Calculated properties

| compound | system | theory | remark | result |
|---|---|---|---|---|
| reduced-density amorphous InGaZnO₄ (ρ = 5.53 g cm⁻³) | H on metal at an O vacancy holding one H (charge +1) | HSE06 on r2SCAN geometries | such values missed their lab check, which had only other elements; a learned potential made the glass; some sites aren't minima in HSE06; some sites include a lasting rearrangement of the glass | mean magnitude of the ²H quadrupolar coupling constant C_Q over 24 sites 0.063 MHz; minimum magnitude of the ²H quadrupolar coupling constant C_Q over 24 sites 0.032 MHz; largest ²H NMR quadrupolar coupling magnitude C_Q in a set of 24 sites 0.083 MHz; 1σ dispersion in the magnitude of C_Q (e²qQ/h) for ²H over 24 sites 0.014 MHz; size of the quadrupole coupling C_Q of ²H (mean over the 7 sites where it's bonded to 1 Ga and 1 Zn) 0.069 MHz; size of the quadrupole coupling C_Q of ²H (mean over the 5 sites where it's bonded to 2 In) 0.054 MHz |
| In-Ga-Zn oxide (amorphous, 3:1:1 metal atomic ratio) | H on metal at an O vacancy holding one H (charge +1) | DFT (r2SCAN) | such values missed their lab check, which had only other elements; a learned potential made the glass; some sites include a lasting rearrangement of the glass | mean magnitude of the ²H quadrupolar coupling constant C_Q over 12 sites 0.052 MHz; minimum magnitude of the ²H quadrupolar coupling constant C_Q over 12 sites 0.016 MHz; largest ²H NMR quadrupolar coupling magnitude C_Q in a set of 12 sites 0.082 MHz; 1σ dispersion in the magnitude of C_Q (e²qQ/h) for ²H over 12 sites 0.017 MHz; size of the quadrupole coupling C_Q of ²H (mean over the 3 sites where it's bonded to 2 In) 0.062 MHz; size of the quadrupole coupling C_Q of ²H (mean over the 4 sites where it's bonded to 1 In and 1 Ga) 0.052 MHz |